Simulation summary

PET-OMat-S (machine-learned potential) run on Ti2Mn2Pd2AlGe (P-4m2, #115) finished: modulus of rigidity (Hill average) = 55.38 GPa, Young's modulus E in the Hill approximation = 148.7 GPa, c11 = 245.5 GPa, c12 = 92.76 GPa, c13 = 134.5 GPa, c33 = 200.5 GPa
PBEsol run on Au2CdSiSe2Te2 (Fmm2) finished: crystallographic density D_x = 7.165 g/cm^3, average nearest-neighbor distance = 2.499 Å, unit cell dimension a = 8.574 Å, length of lattice vector b = 8.684 Å, unit cell dimension c = 11.80 Å, mean distance between the gold site and the 4 closest atoms = 2.633 Å